First-principles data

Within HSE06 ΔSCF on r2SCAN+rVV10 geometries, a C atom (in C8H11O2Si; bonded to 2 C and Si) of the adsorbed product of the step O-H* + SiPh(OMe)3 → O-SiPh(OMe)2* + MeOH on a-SiO2 functionalized with OH at 4.1 groups/nm² (surface coverage 0.69 nm⁻²) (remark: its lab check passed, but had no case like this; one small patch, and a learned potential made the glass; the surface is metastable, as it has a lower form; the product may have lower forms) is found to have a C 1s binding energy (referenced to the vacuum level of the adsorbate-free surface, calibrated to one measured line) of 289.63 eV.